Computed values

Compound & System & Functional & Remark & Result \\
\hline
clean Ag(111) & ordered monolayer of the amine C12H27N (R-NH2 → RNH2*, R = dodecyl), coverage 3.97 molecules nm⁻², 2 per surface cell & rev-vdW-DF2 & not checked against measurements & grafting energy per molecule from the vapour onto the ungrafted surface (favourable when negative) -1.40 eV; energy change per unit area on reaction of the gas with the uncoated surface (negative if energy is released) -5.6 eV/nm²; surface work function prior to functionalisation 4.80 eV \\
clean AlN(101̄0) surface & ordered monolayer of the carboxylic acid C12H22O2 (R-COOH → RCOO* + H*, R = undec-10-enyl, H* on a surface anion), coverage 3.24 molecules nm⁻², 1 per surface cell & optB88-vdW on rev-vdW-DF2 geometries & not checked against measurements & grafting energy per molecule from the vapour onto the ungrafted surface (favourable when negative) -5.78 eV \\
clean Ir(111) & ordered monolayer of the carboxylic acid C11H5F17O2 (R-COOH → RCOO* + ½ H2, R = 1H,1H,2H,2H-perfluorodecyl), coverage 2.62 molecules nm⁻², 1 per surface cell & rev-vdW-DF2 & not checked against measurements; a thicker slab probably binds a little more strongly & grafting energy per molecule from the vapour onto the ungrafted surface (favourable when negative) -1.38 eV; energy change per unit area on reaction of the gas with the uncoated surface (negative if energy is released) -3.6 eV/nm² \\
hydroxylated α-Al2O3(0001), with 15.3 bridging OH per nm² & ordered monolayer of the aminosilane C10H12F5NSi (O-H* + R-SiMe2(NMe2) → O-SiMe2R* + HNMe2, R = pentafluorophenyl), 3.41 molecules per nm², 2 per cell & r2SCAN+rVV10 on rev-vdW-DF2 geometries & not checked against measurements; includes a rearrangement of the surface & grafting energy per molecule from the vapour onto the ungrafted surface (favourable when negative) 1.05 eV \\
bare MgO(100) & ordered monolayer of the carboxylic acid C11H5F17O2 (R-COOH → RCOO* + H*, R = 1H,1H,2H,2H-perfluorodecyl, H* on a surface anion), 3.25 molecules per nm², 2 per cell & BEEF-vdW on rev-vdW-DF2 geometries & not checked against measurements & grafting energy per molecule from the vapour onto the ungrafted surface (favourable when negative) -2.09 eV \\
bare monoclinic HfO2(001) & ordered monolayer of the phosphonic acid C6H6F9O3P (R-PO(OH)2 → RPO3H* + H*, R = 1H,1H,2H,2H-perfluorohexyl, H* on a surface anion), 2.53 molecules per nm², 2 per cell & optB88-vdW on rev-vdW-DF2 geometries & not checked against measurements; the surface may rebuild to a lower form; protons moved, so the layer isn't quite the equation's product; includes a rearrangement of the surface & grafting energy per molecule from the vapour onto the ungrafted surface (favourable when negative) -4.58 eV \\
bare rutile TiO₂(110) & ordered monolayer of the carboxylic acid C13H23F3O2 (R-COOH → RCOO* + H*, R = 12,12,12-trifluorododecyl, H* on a surface anion), coverage 3.49 molecules nm⁻², 2 per surface cell & BEEF-vdW on rev-vdW-DF2 geometries & not checked against measurements; sensitive to the slab's thickness & grafting energy per molecule from the vapour onto the ungrafted surface (favourable when negative) -2.02 eV \\
bare Co(0001) & ordered monolayer of the phosphonic acid C11H26NO3P (R-PO(OH)2 → RPO3H* + ½ H2, R = 11-aminoundecyl), 4.76 molecules per nm², 1 per cell & r2SCAN+rVV10 on rev-vdW-DF2 geometries & not checked against measurements & grafting energy per molecule from the vapour onto the ungrafted surface (favourable when negative) -2.78 eV; surface work function prior to functionalisation 5.12 eV \\
clean Pt(111) & ordered monolayer of the alkyne C20H38 (R-C≡CH → RCC* + ½ H2, R = octadecyl), coverage 4.28 molecules nm⁻², 2 per surface cell & optB88-vdW on rev-vdW-DF2 geometries & not checked against measurements; includes a rearrangement of the surface & grafting energy per molecule from the vapour onto the ungrafted surface (favourable when negative) -3.17 eV \\
clean Al(111) & ordered monolayer of the phosphonic acid C6H6F9O3P (R-PO(OH)2 → RPO3H* + ½ H2, R = 1H,1H,2H,2H-perfluorohexyl), coverage 3.63 molecules nm⁻², 1 per surface cell & rev-vdW-DF2 & not checked against measurements; a thicker slab binds a little more weakly & grafting energy per molecule from the vapour onto the ungrafted surface (favourable when negative) -2.93 eV; energy change per unit area on reaction of the gas with the uncoated surface (negative if energy is released) -10.6 eV/nm² \\
clean Ti(0001) & ordered monolayer of the carboxylic acid C9H18O2 (R-COOH → RCOO* + ½ H2, R = octyl), coverage 5.39 molecules nm⁻², 2 per surface cell & optB88-vdW on rev-vdW-DF2 geometries & not checked against measurements; r2SCAN+rVV10's magnetism here may be an artefact; a carboxylate has bent over, and binds through its carbon too; without spin, though the layer may be magnetic & grafting energy per molecule from the vapour onto the ungrafted surface (favourable when negative) -5.51 eV \\
bare Ni(111) & ordered monolayer of the sulfonic acid C6H6O3S (R-SO3H → RSO3* + ½ H2, R = phenyl), 4.81 molecules per nm², 2 per cell & r2SCAN+rVV10 on rev-vdW-DF2 geometries & not checked against measurements & grafting energy per molecule from the vapour onto the ungrafted surface (favourable when negative) -1.93 eV; surface work function prior to functionalisation 5.03 eV \\